DFT results

La8RuAu2 in C2/m, #12
functional: DFT (r2SCAN)
quadrupole coupling size (Au): 216 MHz
highest NQR line (Au): 108 MHz

Rb2LiHg3F12 in R-3, #148
functional: DFT (r2SCAN)
site moments (Hg): 0.33 μB

InSiS3 in P-31m, #162
functional: r2SCAN+rVV10 and r2SCAN
hole polaron mass: 2.1 m_e

rutile TiO2 in P4_2/mnm, #136, O-site vacancy
functional: DD-RSH-CAM
remark: further charges may be stable
transition level below conduction band (+2/+1): 0.66 eV

PbTiO3 in P2_1/m, #11
functional: DFT (r2SCAN)
electron polaron mass: 5.4 m_e

CsPuAu2Sb2 in P-3m1, #164
functional: r2SCAN+rVV10
states at the Fermi level per eV per atom of its element (Pu 6d): 0.055
states at the Fermi level per eV per atom of its element (Pu 5f): 0.29
states at the Fermi level per eV per atom of its element (Au 5d): 0.008
states at the Fermi level per eV per atom of its element (Sb 5s): 0.001
states at the Fermi level per eV per atom of its element (Sb 5p): 0.026

La2Rh3IrSn4 in P-4m2, #115
functional: DFT (r2SCAN)
field gradient Vzz (Ir): 0.71 ×10²¹ V/m²
field gradient's asymmetry (Ir): 0.00

Cs8Au3Br4 in C2/m
functional: r2SCAN+rVV10
hole mass (along b): 2.3 m_e
hole mass (at 12° from the normal to the ab plane): 4.5 m_e
hole mass (at 12° from a): 5.8 m_e